Simulation summary

* Hf4GaC2Se (space group No. 187), neutral Hf-site vacancy (site 1 of 2), periodic cell with 32 atoms: r²SCAN+D3(BJ)-ATM density of states N(E) averaged over approximately E_F ± 0.4 eV 0.274 states/eV per atom
* Y7Au2Te2 (space group No. 44), Cl incorporated on the Te sublattice (8-fold site), 1/6 substitution: DFT (PBEsol) density of states N(E) averaged over approximately E_F ± 0.4 eV 0.971 states/eV per atom
* SrLaIr (space group No. 11), Au incorporated on the Ir sublattice, 1/8 substitution: r²SCAN+SOC density of states N(E) averaged over approximately E_F ± 0.4 eV 0.608 states/eV per atom
* Ti2PdSi2 (space group P4/mbm), neutral Si-on-Pd antisite, 30-atom cell: DFT (LDA) density of states N(E) averaged over approximately E_F ± 0.4 eV 0.638 states/eV per atom
* Ca2Zn7Ga (space group No. 115), neutral interstitial Ga, periodic cell with 30 atoms: hybrid DFT (HSE06) density of states N(E) averaged over approximately E_F ± 0.4 eV 0.331 states/eV per atom
* TiNbSi2As2 (space group No. 99), Mn incorporated on the Ti sublattice, 1/4 substitution: vdW-DF2 density of states N(E) averaged over approximately E_F ± 0.4 eV 0.339 states/eV per atom, spin polarization near the Fermi level 8.56 %, total spin magnetic moment of the cell 1.625 μB, highest spin moment of any atom 1.932 μB
* SrCaNi4Sn2 (space group No. 187), In incorporated on the Sn sublattice, 1/8 substitution: DFT (r2SCAN) density of states N(E) averaged over approximately E_F ± 0.4 eV 0.628 states/eV per atom
* MgHfAs2 (space group No. 160), Se incorporated on the As sublattice (site 1 of 2), 1/32 substitution: DFT (PBEsol) density of states N(E) averaged over approximately E_F ± 0.4 eV 0.266 states/eV per atom
* BaCu3S3 (space group No. 148), P incorporated on the S sublattice, 1/12 substitution: DFT (r2SCAN) density of states N(E) averaged over approximately E_F ± 0.4 eV 0.628 states/eV per atom
* YCu2Zn3 (space group No. 191): r²SCAN+SOC density of states N(E) averaged over approximately E_F ± 0.4 eV 0.438 states/eV per atom
* TiNb3Co8 (space group No. 156), Sn incorporated on the Nb sublattice (next to 12 Co and 4 Nb), 1/9 substitution: DFT (r2SCAN) (remark: doubtful) density of states N(E) averaged over approximately E_F ± 0.4 eV 1.179 states/eV per atom, spin polarization near the Fermi level -23.81 %, total spin magnetic moment of the cell 34.93 μB, highest spin moment of any atom 1.768 μB
* Ag5Se4 (space group I4/m), Cu substituting for Ag (6-fold site), 1 in 15: hybrid DFT (HSE06) density of states N(E) averaged over approximately E_F ± 0.4 eV 0.351 states/eV per atom